When a freestanding Hf₀.₅Zr₀.₅O₂ membrane with (100) faces and 6 cation layers, derived from the monoclinic P21/c polymorph (Hf and Zr ordered in alternating planes, 1 × (O → 2 F) per face per 27 Å² surface cell) is calculated with HSE06 on r2SCAN+rVV10 geometries (remark: this method missed its lab check; the k-mesh can miss a band edge), the mean bulk-based ionization potential (IP) of the top and bottom surfaces is 9.86 eV.